First-principles data

We ran r²SCAN+rVV10 on BiSc3Te6 (bismuth scandium telluride) (No. 26) and found that its crystallographic density D_x is 5.81 g/cm³, its energy relative to the most stable decomposition products is 9 meV per atom and its E_coh is 4.16 eV atom⁻¹. We ran r2SCAN on CsBeVS3 (Pnma) and found that its crystallographic density D_x is 3.56 g/cm³, its energy relative to the most stable decomposition products is 33 meV per atom and its E_coh is 4.31 eV atom⁻¹.